lambda-tantalum pentoxide in Pbam
functional: r2SCAN+rVV10
formation energy per atom: -3.10 eV per atom
lab value: Ta2O5 (phase not stated): formation enthalpy -2047 kJ/mol (298 K)

Tl2C2O4 (thallium(I) oxalate) in P2_1/c
functional: r2SCAN
optical dielectric constant: 4.16

Sr(BF4)2 (strontium tetrafluoroborate) in I4/m
functional: HSE06, on the structure from r2SCAN+rVV10
high-frequency dielectric constant (HSE06): 1.68

MgCuAs in Pnma
functional: r2SCAN
bulk modulus B: 87 GPa

ZnSrSi in P6_3/mmc
functional: PBEsol
resistivity of a square wire of width 8 nm at 300 K: 78.1 micro-ohm cm

Bi2YLi3 in P-3m1
functional: r2SCAN
formation energy per atom: -0.81 eV per atom

BiLiSe2 in R-3m
functional: r2SCAN
formation energy per atom: -0.82 eV per atom

BeZrB in I4_1md
functional: PBEsol, Reuss's bound at 300 K
Reuss-averaged bulk modulus at 300 K (PBEsol): 174 GPa

KB3O5 (potassium triborate) in Cm
functional: r2SCAN+rVV10
volume per atom: 13.8 Å3/atom

kiddcreekite WSnCu6S8
functional: r2SCAN
hole effective mass in the heaviest direction: 1.13 m₀
vertical energy spacing from the valence band edge to the next band below: 0.00 eV
smallest splitting between the lowest and next conduction bands near the conduction band minimum: 0.59 eV
smallest energy separation to the next band among states near the valence band maximum: 0.00 eV
max(⟨me*⟩, ⟨mh*⟩): 1.13 m₀

Na2O2 in P63/mmc
functional: HSE06
calculated smallest direct gap: 3.95 eV

HgCrO4 (mercuric chromate) in Cmcm
functional: HSE06
calculated bandgap: 2.73 eV